DFT results

N substituting for O (site 2 of 3) in BaO6Cl2 [Fdd2] (1 in 24) was studied in LDA, where its net μ_spin per cell equals 1 Bohr magnetons and its highest spin moment of any atom equals 0.490 Bohr magnetons.